DFT results

Q: What does r2SCAN on HSE06 geometries give for Zn incorporated on the Mg sublattice (Zn_Mg) in periclase (magnesium oxide) (charge +1, spin 1/2, about D2h symmetry, nucleus: Mg with 6 O at 2.06 to 2.23 Å, 2.23 Å from the atom with the most spin, mean of 2 alike)?
A: The ²⁵Mg NQCC is 4.90 MHz and the net spin within the atom's Voronoi cell is 0.003 electrons.